First-principles data

According to harmonic transition-state theory on optB88-vdW//rev-vdW-DF2, the reaction Cu(P(CH3)3)(acac)* → Cu(CH3C(O)CHC(CH2)O)(P(CH3)3)* + H* on Al/Cu-terminated η2-CuAl(001) (axes b < c < a) (acac: acetylacetonate) (remark: the same calculation in rev-vdW-DF2 missed its lab check on barriers) has a log10 k$_{fwd}$ (s⁻¹) at 200 °C of 7.0, a log10 k$_{fwd}$ (s⁻¹) at 300 °C of 7.8, a log10 k$_{fwd}$ (s⁻¹) at 400 °C of 8.4 and a common logarithm of the reaction probability per molecule striking the surface from the gas at 300 °C of 0.0.
At the r²SCAN level, the 17 non-hydroxyl O atoms (those within 4 Å of the defect) at two interstitial H from a split H2 (charge 0; as one H on metal and a hydroxyl; the metals nearest to either H are Zn at 1.6 Å, Zn at 1.7 Å, Zn at 2.5 Å, Zn at 2.5 Å and In at 2.7 Å) in a-InZnO (In:Zn = 1:3) (remark: not checked against measurements; a learned potential made the glass; includes a lasting rearrangement of the glass) shows an initial-state ⟨E$_{B}$(defect) − E$_{B}$(no defect)⟩ for the O 1s level of the same atoms of 0.01 eV.